{"formula": "SnIn2Se", "sg": "Pmn21, no. 31", "xc": "PET-OMAD-S (machine-learned potential)", "atomic volume [Å^3/atom]": 32}
{"formula": "CuAgBaSe2", "sg": "Cmme, no. 67", "xc": "LDA", "remark": "doubtful: it includes the strain energy of another functional's geometry", "ΔEf [eV atom⁻¹]": -0.8}
{"formula": "Ag2CaGe2", "sg": "I4/mmm, no. 139", "xc": "HSE06", "calculated band-gap energy [eV]": 0.0}
{"formula": "Sn2Mg5SrO", "sg": "Cm, no. 8", "xc": "HSE06", "atomic volume [Å^3/atom]": 22}
{"formula": "Cu3Ag5", "sg": "P2/m, no. 10", "case": "+1.6% biaxial strain in the (001) plane", "xc": "r2SCAN+SOC", "DOS within ~0.2 eV of EF [states/eV per atom]": 0.300}
{"formula": "C7H12Cl6N6O6", "sg": "C2, no. 5", "case": "at 3 GPa", "xc": "r2SCAN+D3(BJ)", "lowest zone-center optical phonon frequency (negative if imaginary) [cm⁻¹]": 54.40}
{"formula": "weberite-type NbGd3O7", "sg": "C2221, no. 20", "xc": "PBEsol", "largest atomic spin magnetic moment [Bohr magnetons]": 6.778}
{"formula": "HfIr5In4", "sg": "P4/mmm", "xc": "r²SCAN", "calculated density [g/cc]": 15.66, "mean nearest-neighbour distance [Å]": 2.798, "lattice constant a [Å]": 3.084, "c [Å]": 17.83, "avg. NN distance at the In site (8 neighbors) [Å]": 2.825}
{"formula": "Mo5W4Nb", "sg": "P4/mmm, no. 123", "case": "-2% uniaxial strain along [001]", "xc": "r²SCAN", "average transverse strain [%]": 0.482}
{"formula": "Hg3Cd3Se5Te", "sg": "P3m1, no. 156", "xc": "SG4", "calculated band-gap energy [eV]": 0.0}
{"formula": "InV2O6", "sg": "C2/m, no. 12", "case": "+2.25% biaxial strain in the (001) plane", "xc": "PBEsol", "DOS within ~0.2 eV of EF [states/eV per atom]": 0.384, "spin polarization near EF [%]": 90.81, "largest atomic spin magnetic moment [Bohr magnetons]": 0.506, "energy difference ΔE with respect to the unstrained lattice [meV/atom]": 9.969, "half-trace of the in-plane stress tensor (compression negative) [GPa]": 6.348}
{"formula": "AlHfS2", "sg": "R-3m, no. 166", "xc": "PBEsol", "calculated band-gap energy [eV]": 0.0}
{"formula": "RhCoCr4", "sg": "F-43m, no. 216", "xc": "TPSS", "remark": "doubtful: it includes the strain energy of another functional's geometry", "ΔEf [eV atom⁻¹]": 0.1}
{"formula": "SnCa4Te5", "sg": "I4/mmm, no. 139", "case": "at 3 GPa", "xc": "r²SCAN", "CBM effective mass [m0]": 0.14}
{"formula": "TiCoPtAl", "sg": "Pmma", "case": "+1.5% uniaxial strain along [010]", "xc": "vdW-DF-C09", "calculated band-gap energy [eV]": 0.0}
{"formula": "Cu6Co", "sg": "R-3m, no. 166", "xc": "MACE-MPA-0 (machine-learned potential)", "lowest zone-center optical phonon frequency (negative if imaginary) [cm⁻¹]": 46.99}
{"formula": "Ga3Al5As8", "sg": "Cm", "xc": "HSE06@PBE", "calculated smallest direct gap [eV]": 1.801}
{"formula": "CS2", "sg": "P42/mnm", "case": "+0.75% biaxial strain in the (001) plane", "xc": "mBEEF", "calculated smallest direct gap [eV]": 3.547}
{"formula": "NbYSe4", "sg": "I41/a, no. 88", "case": "at 6 GPa", "xc": "HSE06", "lattice constant a [Å]": 6.411, "c [Å]": 14.04, "calculated density [g/cc]": 5.729, "mean nearest-neighbour distance [Å]": 2.466, "min. Nb–1NN distance [Å]": 2.386, "maximum distance from Nb to its first-shell neighbors [Å]": 2.386}
{"formula": "RuW5Mo6", "sg": "Immm, no. 71", "xc": "PET-OMat-S (machine-learned potential)", "GH [GPa]": 123.0, "polycrystalline Young's modulus (Hill) [GPa]": 319.8, "Poisson's ratio (Hill)": 0.300, "aggregate compressional wave velocity VP [km/s]": 5.553, "isotropic aggregate VS [km/s]": 2.966, "Debye characteristic temperature from elastic data [K]": 393.1}
{"formula": "CoPdO2 delafossite", "case": "+1.2% shear strain between [1-100] and [0001]", "xc": "PBEsol", "DOS within ~0.2 eV of EF [states/eV per atom]": 0.169, "Fermi velocity averaged over the Fermi surface [10⁵ m/s]": 5.061, "energy difference ΔE with respect to the unstrained lattice [meV/atom]": 0.277, "shear stress [GPa]": 0.729}
{"formula": "Al2Ni5Co", "sg": "I4/mmm, no. 139", "xc": "PBEsol", "remark": "without LO-TO splitting", "top zone-centre optical mode [cm⁻¹]": 365}
{"formula": "PbMoSe3Te", "sg": "Pm", "xc": "r2SCAN+rVV10", "DOS within ~0.2 eV of EF [states/eV per atom]": 0.592}
{"formula": "ordered Mg0.5Cd0.25Zn0.25Te", "sg": "I-42m, no. 121", "case": "-1% biaxial strain in the (001) plane", "xc": "PET-MAD-S 1.6+D3(BJ) (machine-learned potential)", "energy difference ΔE with respect to the unstrained lattice [meV/atom]": 0.903, "half-trace of the in-plane stress tensor (compression negative) [GPa]": -0.441}